Interstitial C diffusion in Mo3Al (Pm-3n) (at the highest-energy saddle point for 3D diffusion, C coordinated by 3 Mo and 2 Al) was studied in DFT (r2SCAN), where its vibrational quantum of C for the lower of two modes orthogonal to the reaction coordinate (rigid host) equals 41 meV and its higher vibrational energy ħω of C perpendicular to the migration path (host atoms fixed) equals 93 meV.